Computed values

Formula & Space group & Theory & Result \\
\hline
Ba2AgLiTe2F2 & P-4m2 & HSE06 & crystallographic density D_x 5.673 g/cc; mean distance to the closest neighbouring atom 2.761 Å; cell parameter a 4.521 Å; c-axis lattice parameter 9.778 Å; average distance from the Li site to its 4 nearest neighbors 2.847 Å \\
OsAs6O12 & R-3 & r2SCAN+D3(BJ) & crystallographic density D_x 5.136 g/cc; mean distance to the closest neighbouring atom 1.811 Å; cell parameter a 10.14 Å; c-axis lattice parameter 9.066 Å; average distance from the As site to its 7 nearest neighbors 2.496 Å \\
ordered PbSe₀.₈Te₀.₂ & P3̄m1 & PBEsol & crystallographic density D_x 6.763 g/cc; mean distance to the closest neighbouring atom 3.009 Å; cell parameter a 5.209 Å; c-axis lattice parameter 30.91 Å \\
F1 I1 Rb1 & I4/mmm & HSE06 & crystallographic density D_x 4.093 g/cc; mean distance to the closest neighbouring atom 2.667 Å; cell parameter a 4.227 Å; c-axis lattice parameter 21.01 Å; average distance from the I site to its 2 nearest neighbors 2.673 Å \\